Calculated properties

Compound & Space group & System & measured & Method & Remark & Result \\
\hline
Fe1 Ge2 O8 Rb6 & P$\bar{1}$ & - & - & PBE+U & - & atomic volume 21 Å³/atom \\
Cd1 Mg3 O8 Zn4 & Pm & -1.2% biaxial strain in the (001) plane & - & DFT-r2SCAN & - & a-axis length 5.176 angstrom; cell parameter along the b axis 6.542 angstrom; cell parameter along the c axis 5.768 angstrom; mass per unit volume 4.888 g/cm³; average nearest-neighbour interatomic distance 1.970 angstrom; minimum first-shell distance around Cd 2.158 angstrom \\
MnCo3O6 & Cmmm & - & - & PBE+U & - & ΔE$_f$ -1.4 eV/atom \\
Se & P3$_1$21 & - & bulk modulus = 8.3 GPa (298 K) & r2SCAN+D4 & doubtful: it relaxed to a cell whose proportions differ from the given one's by over 8% & incompressibility 18 GPa \\
Co1 Hf1 Si1 & F$\bar{4}$3m & at 16 GPa & - & DFT-r2SCAN & - & magnetic moment 0.3 Bohr magnetons per atom \\
Co2 Ni2 Pt1 & R3m & - & - & EAM (force field) & - & incompressibility 179 GPa \\
Fe1 I2 & - & 2D sheet & - & DFT-PBE & - & E$_{vac}$ − E$_F$ 5.0 eV \\
Pt2AgZn & Pmmm & - & - & DFT-PBEsol & - & largest Pt–ligand distance in the first coordination shell 3.041 angstrom \\